Calculated properties

When a near-interface Ga dangling bond backed by three N, SiO$_{2}$ on the polar faces of GaN (0.7 Å into the GaN from interface 1, the Ga face, (0001), of GaN against SiO2, total charge 0, reaction: Ga-H + H′2 → Ga-H′ + HH′) is calculated with HISS (remark: one path at one site in one model; an end point may not be fully relaxed; more than one step, with one saddle converged; not checked against measurements), the forward barrier is 0.74 eV.